1. C₁₂H₁₀P₂Te₂ in P1: SOGGA11-X calculated band gap 3.04 eV
2. perovskite CaRbH₃, (001)-plane biaxial strain: +2.4%, cell clamped out of plane: GW (G₀W₀@PBE) calculated band gap 5.77 eV